Calculated properties

[r²SCAN+U] lithium vanadium oxide (LiV4O10) (#31): mean atomic volume = 12 Å3/atom
[r2SCAN] Li-Mg-Au compound Li3MgAu2 (#164): mean atomic volume = 16 Å3/atom
[r2SCAN] yttrium gold silicide (Y2AuSi3) (#70): mean atomic volume = 20 Å3/atom
[HSE06] Na3O6SbZn2 (#12): mean atomic volume = 11 Å3/atom